{"compound": "hexagonal Zr", "space_group": "P6₃/mmc, #194", "system": "Hᵢ defect, competing low-energy geometry, H–Zr coordination number 6, d(H–nearest ideal Zr site) = 2.27 Å", "method": "DFT (r2SCAN)", "remark": "not checked against measurements", "energy above the r2SCAN ground-state configuration (H coordinated by 4 Zr, ZPE not included) [eV]": 0.07}
{"compound": "tetragonal Al₃Ti", "space_group": "I4/mmm, #139", "system": "Oᵢ defect, additional low-energy O_i geometry, neighbours Ti ×1 and Al ×4, nearest pristine-lattice Ti site at 1.83 Å", "method": "DFT (r2SCAN)", "remark": "not checked against measurements", "energy above the r2SCAN ground-state configuration (O coordinated by 3 Al and 2 Ti, ZPE not included) [eV]": 0.03}
{"compound": "TaN", "space_group": "P-62m", "system": "interstitial Cl, another low site, Cl takes a site of N and pushes that atom out, Cl next to 5 Ta and 6 N, host N displaced off the lattice sites, 0.16 Å from the nearest ideal N site", "method": "DFT (r2SCAN)", "remark": "not checked against measurements; the small cell strains the interstitial, raising its energy", "energy above the r2SCAN ground-state configuration (Cl coordinated by 5 Ta and 3 N, host N displaced from its lattice position, ZPE not included) [eV]": 0.09}
{"compound": "trigonal Ta₂N", "space_group": "P3̄1m, #162", "system": "Oᵢ defect, additional low-energy O_i geometry, neighbours Ta ×4 and N ×3, nearest pristine-lattice Ta site at 1.64 Å", "method": "DFT (r2SCAN)", "remark": "not checked against measurements", "energy above the r2SCAN ground-state configuration (O coordinated by 6 Ta and 2 N, ZPE not included) [eV]": 0.05}
{"compound": "cubic AlMo₃", "space_group": "Pm3̄n, #223", "system": "Fᵢ defect, additional low-energy F_i geometry, neighbours Al ×1 and Mo ×3, nearest pristine-lattice Al site at 1.47 Å", "method": "DFT (r2SCAN)", "remark": "not checked against measurements", "energy above the r2SCAN ground-state configuration (F coordinated by 1 Al and 3 Mo, ZPE not included) [eV]": 0.08}